DFT results

## Ag5Ni3 (space group P2/m, #10)
DFT-PBEsol results
formation energy: 0.17 eV per atom

## BaTa7O9 (space group P4/mmm, #123)
OFR2 results
formation energy: -2.39 eV per atom

## PdNi4In (space group P-6m2, #187)
MS-B86bl results
remark: doubtful: it includes the strain energy of another functional's geometry
formation energy: 0.12 eV per atom

## CoP2 (cobalt diphosphide) (space group Pa-3, #205)
SCAN results
formation energy: -0.30 eV per atom

## TiB (titanium monoboride) (space group I41/amd, #141)
AM05 results
remark: doubtful: it includes the strain energy of another functional's geometry
formation energy: -0.86 eV per atom
observed: TiB (Pnma): formation enthalpy -0.83044 eV/atom (298 K)

## MnCoGe (space group P-62m)
PET-OMat-S (machine-learned potential) results
formation energy: -0.22 eV per atom

## AlAsSSe3 (space group P1, #1)
DFT (r2SCAN) results
formation energy: -0.44 eV per atom

## Ca2LuNi7P3 (space group I-4m2, #119)
hybrid DFT (HSE06) results
formation energy: -0.71 eV per atom

## AgTmSe2 (space group R-3m, #166)
SevenNet-l3i5 (machine-learned potential) results
remark: doubtful: it relaxed to a cell whose proportions differ from the given one's by over 8%
formation energy: -1.16 eV per atom

## Ti4CrAlN2 (space group P-6m2)
DFT-PBEsol results
formation energy: -1.07 eV per atom

## PtAl4Pb (space group P4/mmm)
BEEF-vdW results
formation energy: -0.19 eV per atom

## Ba2MgN6Si6O6 (space group R-3, #148)
SevenNet-l3i5 (machine-learned potential) results
formation energy: -1.79 eV per atom